| Compound | Symmetry | System | Theory | Remark | Result |
|---|---|---|---|---|---|
| Ta2N | P-3m1, trigonal | freestanding [0001]-oriented nanowire, 0.46 nm in diameter,, 6 atoms per repeat, as Ta4N2 | RPBE on rescaled r2SCAN geometries | not checked against measurements | excess energy over the bulk crystal (0 K) 1.862 eV/atom; excess energy per nominal surface area (0 K) 2.50 J/m² |
| Ag at the Rh/TaN coincidence phase boundary, (111) plane of Rh against the Ta-terminated (0001) plane of WC-type TaN | - | one solute atom per 1.00 nm², matched at 16:13 surface cells, rotated by 13.9°, TaN strained by 1.5% and 1.5% | GGA-PBEsol | the same calculation in r2SCAN missed its lab check; an idealized interface, with no sites tried inside the TaN; the conductor would break within itself first | Rice-Wang change in the work of separation per solute atom (negative if embrittling) (solute on the TaN fracture surface) -1.12 eV |
| bare (10-10)-oriented GaN surface | - | ordered monolayer of the amine C10H6F17N (R-NH2 → RNH2*, R = 1H,1H,2H,2H-perfluorodecyl), 3.04 molecules per nm², 1 per cell | rev-vdW-DF2 | protons moved, so the layer isn't quite the equation's product | number of gauche bonds in the tails 1 per cell; mean number of bonds to the surface 1 per molecule; bond length from the molecule's N to the surface's Ga 1.89 Å |
| regular network Zr-O bond near the interface of a-Al2O3 with an a-ZrO2 overlayer | - | 1.3 Å into the amorphous ZrO2 from interface 1, total charge 0, reaction: Zr-O + H2 → Zr-H + H-O | HSE06 | one path at one site in one model; an end point may not be fully relaxed; more than one step, with one saddle converged; not checked against measurements | forward barrier 0.40 eV |